formula	symmetry	functional	bulk modulus [GPa]
Au2Al3Si	Pn-3m	DFT-r2SCAN	118
Ag2CaCd10	Fmmm	r2SCAN+rVV10	66
gunningite (ZnSO4·H2O)	-	DFT-r2SCAN	62
CdCu2GeSSe3	Cm	r2SCAN+rVV10	70
GeO5Pb3	Pmc21	DFT-r2SCAN	41
Ge2La3Si	Cmcm	DFT-r2SCAN	65
Ag13Rb4	R-3m	r2SCAN+rVV10	32
AlGa2N3	Cmc21	r2SCAN+rVV10	205